crystal & space group & system & theory & remark & result \\
\hline
Heusler Co$_2$FeGe & Fm$\bar{3}$m & - & LAK & - & calculated electronic band gap 0.00 eV \\
Cu$_4$Cd$_2$TiSnSe$_4$Te$_4$ & Amm2 & - & DFT (LDA) & - & calculated electronic band gap 0.00 eV \\
LaPd4Ge2 & P42/mnm & (001) surface, 9.8 Å film & MS-B86bl & - & work function φ 3.75 eV \\
Ta$_3$CrSe$_8$ & P$\bar{6}$m2 & substitutional Sb impurity at the Ta site (SbTa) (site 2 of 2), site fraction 1/9 & r2SCAN+rVV10 & not the ground state & N(E) within ~0.4 eV of E$_F$ 0.433 states/eV per atom; spin polarization near E$_F$ 10.93 %; maximum local spin moment 2.834 μ_B \\
Sc$_5$AlN$_6$ & P$\bar{3}$m1 & substitutional Hf impurity at the Sc site (HfSc) (site 3 of 3), site fraction 1/20 & DFT-HSE06 & - & calculated largest gap near E$_F$ 0.855 eV; calculated ε(lowest unoccupied) − ε(highest occupied) 0.000 eV \\
TiRu$_5$Al$_4$ & P4/mmm & neutral Ru vacancy (VRu) (site 1 of 3), 40-atom simulation cell, with respect to the elemental phases & PET-OMat-S (machine-learned potential) & - & formation enthalpy 1.20 eV \\
titanium orthosilicate (TiSiO$_4$) & - & (010) surface slab, film thickness ~9 Å, plane indexed on the ordered lattice, Se replacing the outermost O atoms & DFT-PBEsol & - & N(E) within ~0.2 eV of E$_F$ 0.313 states/eV per atom; spin polarization near E$_F$ 49.33 %; maximum local spin moment 0.313 μ_B \\
Sn$_3$As$_2$Se$_6$ & P$\bar{3}$ & substitutional Ag impurity at the Sn site (AgSn) (6-fold site), site fraction 1/9 & MS-PBEl & doubtful: it includes the strain energy of another functional's geometry & substitution energy E$_{sub}$ 0.61 eV \\
Ti$_5$AgAl$_4$ & P4/mmm & neutral Ag vacancy (VAg), 40-atom simulation cell, with respect to the elemental phases & DFT-PBEsol & - & formation enthalpy 1.75 eV \\
MoNiAl$_{10}$ & R$\bar{3}$ & substitutional Pd impurity at the Ni site (PdNi), site fraction 1/4 & vdW-DF & doubtful: it includes the strain energy of another functional's geometry & substitution energy E$_{sub}$ -0.47 eV \\
FrNa2AsS4 & I-42m & (100) surface, 7.2 Å film & HISS & - & CBM depth below vacuum 2.62 eV \\
Mn$_3$Pd$_4$In & I4/mmm & substitutional Ga impurity at the In site (GaIn), site fraction 1/4 & DFT-PBEsol & - & cell length a 3.996 Å; unit-cell parameter c 14.60 Å; average of the 12 shortest interatomic distances from the doping site 2.734 Å; volume change per atom -1.209 % \\
germanium diarsenide (GeAs$_2$) & Pbam & 2D sheet, 1 layer thick & rVV10 & - & m$_h$* (harmonic average over directions) 0.617 m0 \\
Au$_4$GeSb$_3$ & Pm$\bar{3}$m & substitutional In impurity at the Au site (InAu) (next to 6 Sb), site fraction 1/16 & DFT-r2SCAN & - & cell length a 5.662 Å; average of the 6 shortest interatomic distances from the doping site 2.977 Å; volume change per atom 1.506 % \\
RhAl8 & I4/mmm & (100) surface, 8.4 Å film & DFT-HSE06 & - & N(E) within ~0.2 eV of E$_F$ 0.317 states/eV per atom \\
K$_2$ThSnSe$_4$ & P2/m & neutral Th vacancy (VTh), 32-atom simulation cell, with respect to the elemental phases & r2SCAN+rVV10 & doubtful: it includes the strain energy of another functional's geometry & formation enthalpy 7.14 eV \\
Ta$_2$CN (11$\bar{2}$0) & P$\bar{6}$m2 & t$_{film}$ = 7.4 Å & DFT-r2SCAN & - & work function φ 4.51 eV \\
In$_{10}$AlGaP$_{12}$ & Cm & - & DFT-HSE06 & - & theoretical density 4.523 g cm⁻³; average distance from each atom to its closest neighbor 2.489 Å; cell length a 14.28 Å; unit-cell edge length b 8.234 Å; unit-cell parameter c 12.36 Å; cell angle beta (conventional cell) 125.2 ° \\
MgAl$_2$GeN$_4$ (100) & I$\bar{4}$2m & t$_{film}$ = 11.3 Å & DFT-r2SCAN & - & surface energy γ 3.83 J/m² \\
PdSiGe$_2$P$_2$ & P1 & - & DFT-HSE06 & - & atomic volume 18.0 Å³/atom \\
ZrNiCuSi$_2$ & I$\bar{4}$m2 & substitutional Nb impurity at the Zr site (NbZr), site fraction 1/5 & DFT-r2SCAN & - & N(E) within ~0.4 eV of E$_F$ 0.279 states/eV per atom \\
copper aluminum ditelluride (CuAlTe$_2$) & I$\bar{4}$2d & substitutional Pd impurity at the Al site (PdAl), site fraction 1/8 & DFT-HSE06 & doubtful: it includes the strain energy of another functional's geometry & substitution energy E$_{sub}$ 2.11 eV \\
Hf$_3$PtCu$_2$Zn$_3$ & P$\bar{6}$2m & substitutional Cd impurity at the Zn site (CdZn), 11.1% Cd-doped & DFT-r2SCAN & - & N(E) within ~0.4 eV of E$_F$ 0.637 states/eV per atom \\
Ag$_4$SSe & P4mm & substitutional Pb impurity at the Ag site (PbAg), site fraction 1/16 & DFT-HSE06 & doubtful: it includes the strain energy of another functional's geometry & substitution energy E$_{sub}$ 0.82 eV \\
HfSnSe$_4$ & P2$_1$/m & - & HSEsol & - & calculated electronic band gap 1.22 eV \\
Sc$_5$Pd$_4$Si$_6$ & C2/m & - & OFR2 & - & N(E) within ~0.4 eV of E$_F$ 0.320 states/eV per atom \\
Ni$_2$Cu$_7$ (10$\bar{1}$0) & P$\bar{3}$1m & t$_{film}$ = 15.0 Å & DFT-HSE06 & doubtful: it includes the strain energy of another functional's geometry & surface energy γ 1.76 J/m² \\
Ti$_5$GeSb$_2$ & C2/c & - & r2SCAN+SOC & - & N(E) within ~0.4 eV of E$_F$ 0.798 states/eV per atom \\
IrRh$_2$ (001) & I4$_1$/amd & t$_{film}$ = 22.8 Å & TM & - & work function φ 5.36 eV \\
NbCrTe$_5$ & P2$_1$/m & - & DFT-HSE06 & - & calculated electronic band gap 0.00 eV \\
Ti$_2$Ru & Cmcm & neutral Ti-on-Ru antisite defect (TiRu), Ti-rich limit, 36-atom supercell & DFT-r2SCAN & - & formation enthalpy 0.50 eV \\
CuHg$_2$GaTe$_3$S & Cm & - & TM & doubtful: it includes the strain energy of another functional's geometry & formation energy -0.15 eV per atom \\